Simulation summary

## orthorhombic Gd3UO4Br4 in Amm2
HSE06 hybrid DFT results
computed single-layer band gap: 2.27 eV

## rhombohedral K2NpI6 in R-3
HSE06 hybrid DFT results
computed single-layer band gap: 2.40 eV